[PBEsol] RbTlTe [Pnma], neutral Tl-on-Rb antisite, 24-atom cell: mean outward shift of the defect site's first shell of neighbours = -0.061 Å, largest shift of a host atom = 0.139 Å
[LDA] Ga2SbAs [P-4m2], neutral Ga vacancy (next to 4 As), 24-atom cell: mean outward shift of the defect site's first shell of neighbours = -0.203 Å, largest shift of a host atom = 0.243 Å
[PBEsol] scandium aluminate [R3c, rhombohedral], Al_{Sc} (q = 0) defect, 40-atom cell: mean outward shift of the defect site's first shell of neighbours = -0.117 Å, largest shift of a host atom = 0.181 Å
[PBEsol] CuPt-ordered InGaAs2 [R3m], neutral In-on-As antisite (next to 1 Ga and 3 In), 28-atom cell: mean outward shift of the defect site's first shell of neighbours = 0.101 Å, largest shift of a host atom = 0.214 Å
[rVV10] WCrS4 [P-6m2, hexagonal], Va_{S} (q = 0) defect (next to 3 Cr), 24-atom cell (remark: doubtful): mean outward shift of the defect site's first shell of neighbours = 0.156 Å, largest shift of a host atom = 0.290 Å
[PBEsol] Sc3Al2N5 [C2/m], neutral Al-on-Sc antisite (site 1 of 2), 30-atom cell: mean outward shift of the defect site's first shell of neighbours = -0.069 Å, largest shift of a host atom = 0.080 Å
[PBE] Ga4AsP3 [P-43m, cubic], Va_{Ga} (q = 0) defect, 32-atom cell: mean outward shift of the defect site's first shell of neighbours = -0.120 Å, largest shift of a host atom = 0.304 Å
[PBEsol] trigonal Se [P3221], neutral Se vacancy, 27-atom cell: mean outward shift of the defect site's first shell of neighbours = -0.215 Å, largest shift of a host atom = 0.256 Å